Simulation summary

[r2SCAN+U] orthorhombic CsYbCoO3 (#63): Bader partial charge averaged over Cs sites = 0.84 e, Bader partial charge averaged over Yb sites = 2.07 e, Bader partial charge averaged over Co sites = 1.19 e, Bader partial charge averaged over O sites = -1.37 e